{"formula": "RbNa4Hf3Ti4Te14", "sg": "No. 164", "xc": "DFT-r2SCAN", "remark": "the magnetic order is undecided", "maximum on-site magnetic moment [μ_B]": 0.95, "saturation magnetic polarisation Js [T]": 0.01, "magnitude of the spin polarization at the Fermi level [%]": 4, "FM stabilisation energy against the most favourable competing order [meV per magnetic atom]": -1}
{"formula": "Sr5CoP4", "sg": "No. 62", "xc": "DFT-r2SCAN", "maximum on-site magnetic moment [μ_B]": 1.83, "saturation magnetic polarisation Js [T]": 0.00, "FM stabilisation energy against the most favourable competing order [meV per magnetic atom]": -69}
{"formula": "Fe5N", "sg": "C2/c", "xc": "DFT-r2SCAN", "maximum on-site magnetic moment [μ_B]": 2.77, "saturation magnetic polarisation Js [T]": 2.45, "magnitude of the spin polarization at the Fermi level [%]": 26, "FM stabilisation energy against the most favourable competing order [meV per magnetic atom]": 198}
{"formula": "Co2Zr2TaN5", "sg": "No. 12", "xc": "DFT-r2SCAN", "maximum on-site magnetic moment [μ_B]": 1.84, "saturation magnetic polarisation Js [T]": 0.00, "FM stabilisation energy against the most favourable competing order [meV per magnetic atom]": -24}
{"formula": "Ti2FeZn3", "sg": "No. 194", "xc": "DFT-r2SCAN", "maximum on-site magnetic moment [μ_B]": 2.54, "saturation magnetic polarisation Js [T]": 0.05, "magnitude of the spin polarization at the Fermi level [%]": 9}
{"formula": "Ba2Sr4ReTc5O18", "sg": "No. 139", "xc": "DFT-HSE06", "maximum on-site magnetic moment [μ_B]": 1.57, "saturation magnetic polarisation Js [T]": 0.00}
{"formula": "Mo3N4", "sg": "Pbcn", "xc": "DFT-r2SCAN", "maximum on-site magnetic moment [μ_B]": 0.81, "saturation magnetic polarisation Js [T]": 0.00, "magnitude of the spin polarization at the Fermi level [%]": 0.00, "FM stabilisation energy against the most favourable competing order [meV per magnetic atom]": -108.2}
{"formula": "SiN2O7", "sg": "Pc", "xc": "r2SCAN+rVV10", "remark": "the magnetic order is undecided", "maximum on-site magnetic moment [μ_B]": 0.58, "saturation magnetic polarisation Js [T]": 0.00, "FM stabilisation energy against the most favourable competing order [meV per magnetic atom]": 0.0}
{"formula": "VTe4", "sg": "P4/mcc", "xc": "r2SCAN+rVV10", "maximum on-site magnetic moment [μ_B]": 1.83, "saturation magnetic polarisation Js [T]": 0.00, "FM stabilisation energy against the most favourable competing order [meV per magnetic atom]": -58}
{"formula": "Ag2CuF6", "sg": "P2/m", "xc": "DFT-r2SCAN", "maximum on-site magnetic moment [μ_B]": 1.03, "saturation magnetic polarisation Js [T]": 0.00, "FM stabilisation energy against the most favourable competing order [meV per magnetic atom]": -43}
{"formula": "chromium selenide bromide", "sg": "No. 59", "xc": "r2SCAN+rVV10", "remark": "the magnetic order is undecided", "maximum on-site magnetic moment [μ_B]": 2.91, "saturation magnetic polarisation Js [T]": 0.49, "FM stabilisation energy against the most favourable competing order [meV per magnetic atom]": 0.0}
{"formula": "Hf2NbFe", "sg": "No. 38", "xc": "DFT-r2SCAN", "maximum on-site magnetic moment [μ_B]": 2.34, "saturation magnetic polarisation Js [T]": 0.00, "magnitude of the spin polarization at the Fermi level [%]": 0.00, "FM stabilisation energy against the most favourable competing order [meV per magnetic atom]": -19}